Q: What does r2SCAN give for an O atom (bonded to 1 In, 1 Ga and 1 Zn; 3.46 Å from the defect) at an O vacancy (charge 0; the missing O was bonded to 2 Ga and 1 Zn; nearest metals Ga at 1.6 Å, Zn at 1.6 Å, Ga at 1.7 Å, Zn at 3.1 Å and In at 3.3 Å) in amorphous InGaZnO$_4$ (remark: not checked against measurements; a learned potential made the glass; with the core hole its sign may differ)?
A: The initial-state ΔBE(O 1s) vs. the O mean in the defect-free film is -0.11 eV and the initial-state oxygen 1s core-electron binding energy minus that of the same atom without the defect is -0.04 eV.